Simulation summary

compound, symmetry, method, result
TiIn2F6, C2/m, r²SCAN+U+rVV10, electron m* at 14° relative to [10−1] 1.7 mₑ; electron effective mass m_e* along the b direction 5.8 mₑ; electron m* at 10° relative to [101] 9.1 mₑ
In2Pt5S6, P21/c, DFT-r2SCAN, m_e* at 8° from the (100) plane normal 0.47 mₑ; electron effective mass m_e* at 8° from c 0.72 mₑ; electron effective mass m_e* along the b direction 2.1 mₑ
YbHF10B2, P21/m, DFT-r2SCAN, electron effective mass m_e* along the b direction 23 mₑ
NaMnPaSe4, Imma, r²SCAN+rVV10, electron effective mass m_e* along the b direction 5.2 mₑ; a-axis electron effective mass 38 mₑ
AlCdAgF6, P-31c, DFT-r2SCAN, effective mass of electrons in the (001) plane 0.51 mₑ; effective electron mass in the c direction 0.60 mₑ
MnN2H6Br2, C2/m, r²SCAN+U+rVV10, m_e* (5° from c*) 0.35 mₑ; electron effective mass m_e* along the b direction 0.36 mₑ; m_e* at 5° from a 0.40 mₑ
WTbN3, P21/m, DFT-r2SCAN, electron effective mass m_e* along the b direction 0.82 mₑ; electron m* at 16° relative to [101] 0.91 mₑ; electron m* at 5° relative to [10−1] 1.4 mₑ
Ba3OSe2, C2/c, r²SCAN+rVV10, m_e* at 13° from the (100) plane normal 0.73 mₑ; electron effective mass m_e* at 13° from c 1.9 mₑ; electron effective mass m_e* along the b direction 4.6 mₑ
URb2S4, I4/mmm, r²SCAN+rVV10, effective mass of electrons in the (001) plane 1.5 mₑ
ZnY2Te4, Pnma, r²SCAN+rVV10, a-axis electron effective mass 0.28 mₑ; electron effective mass m_e* along the b direction 0.46 mₑ; effective electron mass in the c direction 1.8 mₑ
InHf2P3O12, R-3c, DFT-r2SCAN, effective mass of electrons in the (001) plane 2.6 mₑ; effective electron mass in the c direction 4.2 mₑ
C26H32N10NiS2, P-1, r²SCAN+rVV10, electron effective mass at 9° from the b axis 18 mₑ